ωB97M-V without VV10//ωB97X-D3(BJ) gives gaseous RuI2(CO)3 (name: tricarbonyldiiodoruthenium) (remark: not checked against measurements) a mean static electronic polarisability of 23.7 Å^3. ωB97M-V without VV10//ωB97X-D3(BJ) predicts that gaseous NiO (name: nickel monoxide) (remark: not checked against measurements) has a mean static electronic polarisability of 5.48 Å^3. ωB97M-V without VV10//ωB97X-D3(BJ) gives gaseous SrCl (name: strontium monochloride) (remark: not checked against measurements) a mean static electronic polarisability of 24.1 Å^3. ωB97M-V without VV10//ωB97X-D3(BJ) gives gaseous Si(CH2SiMe3)(OMe)3 (name: trimethoxy(trimethylsilylmethyl)silane) (remark: not checked against measurements) a mean static electronic polarisability of 21.7 Å^3. ωB97M-V without VV10//ωB97X-D3(BJ) predicts that gaseous PdH2 (name: palladium dihydride) (remark: not checked against measurements; a species has a lower, rearranged form) has a mean static electronic polarisability of 5.67 Å^3. ωB97M-V without VV10//ωB97X-D3(BJ) gives gaseous GeCl(OMe) (name: chloro(methoxo)germanium) (remark: not checked against measurements) a mean static electronic polarisability of 9.35 Å^3. ωB97M-V without VV10//ωB97X-D3(BJ) predicts that gaseous WOF (name: fluorooxotungsten) (remark: not checked against measurements) has a mean static electronic polarisability of 6.78 Å^3. ωB97M-V without VV10//ωB97X-D3(BJ) predicts that gaseous W(NtBu)(NMe2)2 (name: (tert-butylimido)bis(dimethylamido)tungsten) (remark: not checked against measurements) has a mean static electronic polarisability of 27.5 Å^3. ωB97M-V without VV10//ωB97X-D3(BJ) predicts that gaseous Hf(OMe)4(AsH3) (name: (arsine)tetramethoxohafnium) (remark: not checked against measurements) has a mean static electronic polarisability of 21.7 Å^3. ωB97M-V without VV10//ωB97X-D3(BJ) predicts that gaseous SiOI2 (name: diiodooxosilicon) (remark: not checked against measurements) has a mean static electronic polarisability of 14.3 Å^3. ωB97M-V without VV10//ωB97X-D3(BJ) predicts that gaseous Mn(MeCp)(CO)2 (name: dicarbonyl(methylcyclopentadienyl)manganese) (remark: not checked against measurements; a ground state's spin is unsure) has a mean static electronic polarisability of 19.0 Å^3. ωB97M-V without VV10//ωB97X-D3(BJ) predicts that gaseous Rh(hfac)(CO) (name: carbonyl(hexafluoroacetylacetonato)rhodium) (remark: not checked against measurements) has a mean static electronic polarisability of 18.4 Å^3. ωB97M-V without VV10//ωB97X-D3(BJ) gives gaseous MoCp(allyl) (name: (allyl)(cyclopentadienyl)molybdenum) (remark: not checked against measurements; a ground state's spin is unsure) a mean static electronic polarisability of 19.1 Å^3. ωB97M-V without VV10//ωB97X-D3(BJ) gives gaseous Mo(C6H6)(CO) (name: (benzene)(carbonyl)molybdenum) (remark: not checked against measurements) a mean static electronic polarisability of 18.0 Å^3. ωB97M-V without VV10//ωB97X-D3(BJ) predicts that gaseous AlMe(Me-amd) (name: (N,N'-dimethylacetamidinato)(methyl)aluminium) (remark: not checked against measurements) has a mean static electronic polarisability of 18.5 Å^3. ωB97M-V without VV10//ωB97X-D3(BJ) predicts that gaseous MoO3 (name: molybdenum trioxide) (remark: not checked against measurements) has a mean static electronic polarisability of 6.45 Å^3. ωB97M-V without VV10//ωB97X-D3(BJ) gives gaseous FeBr2 (name: iron dibromide) (remark: not checked against measurements) a mean static electronic polarisability of 10.6 Å^3. ωB97M-V without VV10//ωB97X-D3(BJ) gives gaseous Ge(NMe2)4 (name: tetrakis(dimethylamino)germane) (remark: not checked against measurements) a mean static electronic polarisability of 24.1 Å^3. ωB97M-V without VV10//ωB97X-D3(BJ) predicts that gaseous Mn2(CO)10 (name: dimanganese decacarbonyl) (remark: not checked against measurements) has a mean static electronic polarisability of 30.8 Å^3. ωB97M-V without VV10//ωB97X-D3(BJ) gives gaseous InMe(PH3) (name: methyl(phosphine)indium) (remark: not checked against measurements) a mean static electronic polarisability of 14.8 Å^3. ωB97M-V without VV10//ωB97X-D3(BJ) gives gaseous MgH (name: magnesium monohydride) (remark: not checked against measurements) a mean static electronic polarisability of 9.09 Å^3. ωB97M-V without VV10//ωB97X-D3(BJ) gives gaseous MoBr(CO)4 (name: bromotetracarbonylmolybdenum) (remark: not checked against measurements) a mean static electronic polarisability of 19.9 Å^3. ωB97M-V without VV10//ωB97X-D3(BJ) predicts that gaseous Ir(C5Me5)(C2H4) (name: (ethylene)(pentamethylcyclopentadienyl)iridium) (remark: not checked against measurements) has a mean static electronic polarisability of 26.2 Å^3. ωB97M-V without VV10//ωB97X-D3(BJ) predicts that gaseous Mo(CO)2(PH3) (name: dicarbonyl(phosphine)molybdenum) (remark: not checked against measurements) has a mean static electronic polarisability of 15.0 Å^3. ωB97M-V without VV10//ωB97X-D3(BJ) gives gaseous PMe2(SMe) (name: (methanethiolato)dimethylphosphine) (remark: not checked against measurements) a mean static electronic polarisability of 13.4 Å^3. ωB97M-V without VV10//ωB97X-D3(BJ) gives gaseous SnCl3(NEtMe) (name: trichloro(ethylmethylamido)tin) (remark: not checked against measurements) a mean static electronic polarisability of 18.6 Å^3. ωB97M-V without VV10//ωB97X-D3(BJ) gives gaseous Ga(MeCp) (name: (methylcyclopentadienyl)gallium) (remark: not checked against measurements) a mean static electronic polarisability of 14.9 Å^3. ωB97M-V without VV10//ωB97X-D3(BJ) gives gaseous BCl(OEt) (name: chloro(ethoxo)boron) (remark: not checked against measurements) a mean static electronic polarisability of 9.33 Å^3. ωB97M-V without VV10//ωB97X-D3(BJ) predicts that gaseous IrCp(PMe3) (name: (cyclopentadienyl)(trimethylphosphine)iridium) (remark: not checked against measurements) has a mean static electronic polarisability of 23.8 Å^3. ωB97M-V without VV10//ωB97X-D3(BJ) gives gaseous TeCl2 (name: tellurium dichloride) (remark: not checked against measurements) a mean static electronic polarisability of 10.2 Å^3. ωB97M-V without VV10//ωB97X-D3(BJ) gives gaseous Zr(NEt2) (name: (diethylamido)zirconium) (remark: not checked against measurements; a ground state's spin is unsure) a mean static electronic polarisability of 26.2 Å^3. ωB97M-V without VV10//ωB97X-D3(BJ) predicts that gaseous Fe(CO)4(CNMe) (name: tetracarbonyl(methyl isocyanide)iron) (remark: not checked against measurements) has a mean static electronic polarisability of 18.5 Å^3.